| Crystal | Symmetry | Theory | Remark | Density of states within about 0.2 eV of the Fermi level [states/eV per atom] |
|---|---|---|---|---|
| trigonal SnSrAu2O4 | P-3m1, trigonal | LDA | doubtful | 0.687 |